Calculated properties

Compound, Space group, System, Method, Result, experiment
orthorhombic Nb2Ni4O9, Pbcn, -, r²SCAN+U, B0 180 GPa, -
cubic PdMg2Li(110) surface, Fm-3m, -, RPBE, ΔE_H (RPBE) -0.22 eV; RPBE adsorption energy of CO -0.73 eV; H adsorption energy minus CO adsorption energy (RPBE) 0.51 eV, -
orthorhombic AlGaSiO5, Pnma, -, DFT-HSE06, "computed smallest direct band-gap energy Eg,dir 6.23 eV", -
monoclinic tin(IV) carbonate, P2_1/c, He interstitial defect, DFT-r2SCAN, Eb of one added He atom -0.40 eV; change in cell volume induced by one extra helium atom 16.7 Å³; change in total cell magnetisation on addition of one helium atom 0.00 Bohr magnetons, -
Zn2CrO4, P4122, -, DFT-r2SCAN, magnetic moment per atom 0.29 Bohr magnetons per atom, -
orthorhombic Ta2Si3As(010) surface, Cmcm, -, DFT-r2SCAN, workfunction 5.16 eV, -
tetragonal manganese distannide, I4/mcm, -, r²SCAN+rVV10, maximum atomic magnetic moment μ_max 3.51 Bohr magnetons; volume magnetization μ0M 0.00 T; abs(P(EF)) 0.00 %; min(E_non-FM) − EFM -87.3 meV per magnetic atom, "ordered moment 2.3 μB (tetragonal, for Mn, neutron diffraction)"
triclinic Ta4Ir4Sr7NaO24, P1, -, DFT-r2SCAN, ρ_calc 8.35 g/cm3; formation energy ΔEcp relative to the most competing phases 14 meV per atom; cohesion energy 6.16 eV per atom; DOS at the Fermi level 0.29 per eV per atom, -
SrCaB10C4N4H6, Cm, -, DFT-r2SCAN, ΔHf -0.62 eV per atom, -
rhombohedral TaSnBaLiO6(11-20) surface, R3, -, DFT-r2SCAN, surface energy σ 1.19 J m-2, -
ScNi2P2, P-3m1, -, DFT-r2SCAN, ΔHf -0.98 eV per atom, -
cubic ordered Ta1.5Nb0.5Ni(110) surface, Fd-3m, no spin, DFT-r2SCAN, surface energy σ 2.48 J m-2, -